[r2SCAN meta-GGA] Si dangling bond (backed by two C and one N) with an added F near the nitrided SiO₂/4H-SiC(112̄0) interface, 0.7 Å into the 4H-SiC from interface 2 (remark: one site in one model; the site was built around H, so may be tight; a lower structure may be missing; not checked against measurements): energy gained by moving F from an interstitial site 6.8 Å into 4H-SiC to the bound site, E_F at the valence-band edge of 4H-SiC = 6.02 eV, E_bind(F) w.r.t. F_i 6.8 Å into 4H-SiC, positive if bound, E_F = E_midgap of 4H-SiC = 6.73 eV, binding energy (positive if bound) relative to interstitial F 6.8 Å into the 4H-SiC, Fermi level at the CBM of 4H-SiC = 5.20 eV
[HSE06 on r2SCAN geometries] Hg-doped GaN (P63mc, 2.78% of Ga sites substituted, 1.2×10²¹ cm⁻³), periodic array of neutral dopants, at the undoped r2SCAN lattice, no spin-orbit coupling (remark: not checked against measurements; the valence band edge is ill-defined): computed first moment of the lowest minority-spin in-gap impurity band above the VBM = 0.20 eV, computed bottom of the lowest minority-spin impurity band in the gap, above the valence band edge = 0.01 eV, computed upper edge of the lowest impurity band for minority spin in the forbidden gap relative to the valence-band top = 0.80 eV, filling fraction of the lowest-lying minority-spin impurity band within the gap = 75 %, localization on Hg of the lowest minority-spin impurity band in the gap = 15 %, projected weight on the mercury dopant's neighbours of the lowest minority-spin impurity band in the band gap = 42 %
[r2SCAN+rVV10] isolated Pt_ad on H:Si(100)-(2×1) (one Si–H bond per dimer atom): d_TS(ad–Si), shortest, lowest-barrier hop = 2.43 angstrom, h_TS of the easiest hop (zero at the clean surface's outermost atom) = -1.44 angstrom, Bader charge at the saddle point for the most favorable hop = -1.55 e, abs(m_s) of the adatom from Hirshfeld partitioning, saddle point of the lowest-barrier hop = 0.00 μB
[BEEF-vdW on rescaled rev-vdW-DF2 geometries] Si/Ti-terminated Ti₅Si₃(0001) with one Si atom 5.1 Å below the surface replaced by S (remark: the same calculation in rev-vdW-DF2 missed its lab check on pure metals; not fully relaxed): substitution energy of S for Si (S referenced to gas-phase H₂S minus H₂, Si to solid Si) = -0.50 eV
[TASK on r2SCAN geometries] tungsten-doped rutile GeO₂ (P42/mnm), 4.17% Ge-site substitution, 1.5×10²¹ cm⁻³, periodic array of neutral dopants, at the undoped r2SCAN lattice, site symmetry mmm, no spin-orbit coupling (remark: not checked against measurements; another form is close in energy, and other methods may prefer it): doping-induced valence band edge shift (aligned at the host cores) = -0.025 eV, spectral weight P_Km(k) of the valence band edge state = 99 %, W-projected weight of the valence-band edge = 0.1 %, valence band edge spin splitting (minority minus majority) = 0.004 eV, CBM energy of the doped crystal relative to the pristine CBM, after alignment at the host cores = 0.171 eV, CBM spectral weight = 94 %
[harmonic transition-state theory on optB88-vdW//rev-vdW-DF2] the reaction Ir(cyclo[CCH2CH2CHCHCH2CH2CH])* → Ir* + cyclo[CCH2CH2CHCHCH2CH2CH]* on Ir(100) (remark: the same calculation in rev-vdW-DF2 missed its lab check on barriers; a much lower path may exist; an earlier saddle may be higher; further bonds break past the saddle): log10 k_fwd (s⁻¹) at 200 °C = 1.0, log10 k_fwd (s⁻¹) at 300 °C = 3.1, log10 k_fwd (s⁻¹) at 400 °C = 4.6, log10 of the reverse reaction rate per site in s⁻¹ at unit coverages and 300 °C = 6.6
[harmonic transition-state theory on optB88-vdW//rev-vdW-DF2] reaction AlH3(N(CH3)3)* → AlH2(N(CH3)3)* + H* on Al/Ni-terminated NiAl(110) precovered with 3.0 (EtCp) per nm², 1.64 nm² cell (remark: the same calculation in rev-vdW-DF2 missed its lab check on clean surfaces' barriers; may be too fast, as any rise to the separated fragments isn't counted): log10 k_fwd (s⁻¹) at 200 °C = 12.2, log10 k_fwd (s⁻¹) at 300 °C = 12.4, log10 k_fwd (s⁻¹) at 400 °C = 12.5
[LAK ΔSCF on r2SCAN geometries] a-InZnO (In:Zn = 1:1), O atom (neighbours Zn at 2.02 Å (which has 5 O), Zn at 2.05 Å (5 O), In at 2.23 Å (5 O), In at 2.31 Å (6 O); 2.51 Å from the defect) at an O vacancy with one H 2.0 Å away (charge -1; as H on metal; the missing O was bonded to 3 In and 1 Zn; the metals nearest to the vacant site are Zn at 1.5 Å, In at 2.0 Å, In at 2.3 Å, In at 2.8 Å and In at 3.0 Å) (remark: not checked against measurements; a learned potential made the glass; it may ionize in a larger cell; metals trap two of the electrons, and in HSE06 such forms are almost never as stable as charge +1; without the cell's charged background, about 0.2 eV higher per unit of positive charge): XPS chemical shift ΔE_b of the O 1s level relative to its mean in the defect-free film = -1.11 eV
[r2SCAN ΔSCF on r2SCAN+rVV10 geometries] pristine (101̄0) facet of β-phase Si₃N₄, C atom (bonded to 2 H, C and O) of intact adsorbed EtOH, coverage 0.76 per nm² (remark: its lab check passed, but had no case like this; a bond of the surface opens; less sure, as electrons probably drifted into a level that the hole pulls down): C 1s BE (vs. E_vac of the adsorbate-free surface, one-point calibration to experiment) = 293.95 eV
[HSE06 hybrid DFT] zinc blende GaP, complex formed by a P-site vacancy and Zn on the Ga site, charge +1, spin 1/2, about C3v symmetry, nucleus: Ga with 4 P at 2.36 to 2.39 Å, 3.7 Å from the atom with the most spin, mean of 3 alike (remark: this charge is never the stable one; the isotropic part lacks core polarization): isotropic hf interaction constant a of ⁶⁹Ga = 23.4 MHz, axial hyperfine coupling constant b of ⁶⁹Ga (with A∥ = a + 2b) = 2.02 MHz
[PBE0-D3(BJ) on r2SCAN+rVV10 geometries] amorphous-phase HfSiO₄, reaction Si-O + HCl → Si-Cl + H-O of one molecule with one Si-O bond, at one 1.62 Å bond picked as typical, with the attacked Si bonded to 4 O, and the leaving O to 2 Si at an angle of 138° to the bond (remark: not checked against measurements; a learned potential made the glass; other bonds change too; the search is unsure in glasses with a metal): initial-state energy (molecule next to the bond) referenced to the free gas and the bare glass = 0.86 eV
[r2SCAN on HSE06 geometries] alpha-quartz SiO₂, complex formed by Hf on the Si site and As on the Si site, charge 0, spin 1/2, about C1 symmetry, nucleus: Hf with 5 O at 1.91 to 2.84 Å, part of the defect, 3.24 Å from the atom with the most spin (remark: this charge is never the stable one): spin density integrated over the atom's Voronoi cell = 0.000 electrons
[ωB97X-D3(BJ)] the product complex of the gas-phase protolysis Ni(CH2CHCH2)2 + CH3SH → Ni(CH2CHCH2)(CH3S) + CH3CHCH2, singlet: Ni-C internuclear distance for the bond broken in going from reactants to products = 2.10 angstrom, Mayer bond index of the Ni-C bond that the reaction cleaves = 0.93, H-S internuclear distance for the bond broken in going from reactants to products = 4.06 angstrom, Mayer bond index of the H-S bond that the reaction cleaves = 0.00, nickel–sulfur distance for the bond that the reaction forms = 2.16 angstrom, nickel-sulfur bond order from Mayer analysis for the bond that the reaction forms = 0.90
[PBEsol ΔSCF on r2SCAN+rVV10 geometries] hydroxylated (1̄11) surface of monoclinic HfO₂ with 2.3 terminal and 2.3 bridging OH groups per nm², surface Hf atom (bonded to 6 O, and to F of the adsorbate; 1.9 Å below the adsorbate-free surface's top heavy atom) beside intact adsorbed CH2F2, coverage 0.76 per nm² (remark: its lab check passed, but had no case like this; its calibration, in a metal, may not carry over; less sure for a transition metal in a compound): Hf 4f7/2 BE (vs. E_vac of the adsorbate-free surface, one-point calibration to experiment) = 21.20 eV
[PBEsol on HSE06 geometries] corundum (Al₂O₃), complex formed by Cl on the O site and Ca on the Al site, charge +1, spin 1/2, about C1 symmetry, nucleus: Cl with 3 Al at 2.13 to 2.24 Å and 1 Ca at 2.51 Å, part of the defect, 6.03 Å from the atom with the most spin: ³⁵Cl quadrupole coupling constant = 15.8 MHz, spin density integrated over the atom's Voronoi cell = 0.006 electrons
[HISS] zinc blende BN, interstitial B, net spin 1 μB at charge 0 and 0 μB at charge -1 (remark: this method missed its lab check): transition level ε(0/1-) measured from the VBM = 4.88 eV, transition level ε(0/1-) measured down from the CBM = 1.78 eV
[ωB97X-D3(BJ)] gas-phase conversion of TaH₂F₃ to TaH₃F₂ via protonolysis by H₂ with release of HF: distance between the Ta and F atoms of the reacting bond in the first reactant = 1.87 angstrom, first-reactant Mayer bond order for the Ta–F bond that undergoes reaction = 1.06, q_Hirshfeld(Ta) in the first reactant = 0.84 e, interatomic distance of the second reactant's H–H bond involved in the reaction = 0.76 angstrom, H-H Mayer bond order (reacting bond, second reactant) = 1.00
[harmonic transition-state theory on rev-vdW-DF2] splitting of surface-bound WOF₄ into adsorbed WOF₃ and one fluorine adatom on the silicon-terminated (112) face of tetragonal WSi₂ precovered with 7.2 hydrogen atoms per square nanometer, 1.24 nm² cell (remark: this method missed its lab check on clean surfaces' barriers; the barrier may be too high, as the path starts above the reactants' lowest state; the layer rearranges into a higher form than its reference, and a lower one may exist; may be too fast, as any rise to the separated fragments isn't counted): log10 k_fwd (s⁻¹) at 200 °C = 5.5, log10 k_fwd (s⁻¹) at 300 °C = 6.7, log10 k_fwd (s⁻¹) at 400 °C = 7.5
[PBEsol on r2SCAN geometries] Ni₂Si (space group Pnma), Cr on the Ni site, the lowest of the inequivalent sites: Cr magnetic moment = 1.72 μB
[DD-r2SCAN] monoclinic ZrO₂ (space group P2₁/c), complex formed by a F interstitial defect and Cl on the O site, in its lowest form at each charge (remark: not checked against measurements): charge-state -1 relaxation volume, Fermi level pinned to the valence band edge = 11.4 Å³, V_rel (q = -1, E_F = CBM) = 11.1 Å³
[r2SCAN-D4/SMD//B3LYP-D4] the aqueous cleavage of the Hf-O bond of Hf(OH)3-OHf(OH)3 (a cluster model of HfO2) by HF, 1 further explicit water, etchant at 1 mol/L, a path on which the metal first binds the new group (remark: this method missed its lab check; includes the metal's uptake of water; the metal may hold too few waters; forms with a further bridge, which can be much lower, were left out): Gibbs energy change ΔG for forming the prereaction complex from the separated reactants at 25 °C = -27.8 kJ mol⁻¹, ΔG_TS1 referenced to the separate reactants (Hf–F bond making and H transfer, T = 25 °C) = -14.9 kJ mol⁻¹, Gibbs free energy of the first intermediate (bond intact, new non-water ligand on the metal) relative to the separated reactants at 25 °C = -87.7 kJ mol⁻¹, ΔG of TS2 vs. separated reactants (H transfer, 25 °C) = -48.2 kJ mol⁻¹, ΔG(separated reactants → Int2) at 25 °C, with the bond still intact and a new ligand other than water on the metal = -86.0 kJ mol⁻¹, ΔG(separated reactants → Hf-O cleavage TS3) at 25 °C = -23.2 kJ mol⁻¹
[harmonic transition-state theory on RPBE//rev-vdW-DF2] reaction Mo((CH3)3CN)2(N(CH3)2)2* → Mo((CH3)3CN)2(CH3NCH2)(N(CH3)2)* + H* on Mo(321) precovered with 7.8 H per nm², 1.67 nm² cell (remark: may be too fast, as any rise to the separated fragments isn't counted): log10 γ (reaction probability per gas-phase collision with the surface, no blocking by the layer, 300 °C) = -18.2
[ωB97X-D3(BJ)] the reactant complex of the gas-phase abstraction Rh(Me-amd)(CO)2 + CH3 → Rh(CH3NC(CH3)NCH2)(CO)2 + CH4, doublet; Me-amd: N,N'-dimethylacetamidinate: S − S(separated reactants) at 298 K and 1 bar = -155.4 J/(mol K), r_Rh–C (extra reactant–reactant bond) = 2.07 angstrom, Rh–C Mayer BO (additional inter-reactant bond) = 0.93, total Hirshfeld charge of the reactant 1 fragment = 0.16 e, N_α − N_β on the first reactant fragment = 0.94
[optB88-vdW//rev-vdW-DF2] reaction Cu(acac)2* → Cu(acac)* + acac* on Al-terminated θ-CuAl2(001) precovered with 1.6 acac per nm², 1.83 nm² cell, acac: acetylacetonate (remark: the same calculation in rev-vdW-DF2 missed its lab check on clean surfaces' barriers; the saddle has no imaginary mode on a rigid slab; the surface itself rearranges; the layer rearranges into a higher form than its reference, and a lower one may exist; the saddle is mainly another motion than the bond's breaking): transition-state energy relative to the gas-phase reactant = -4.37 eV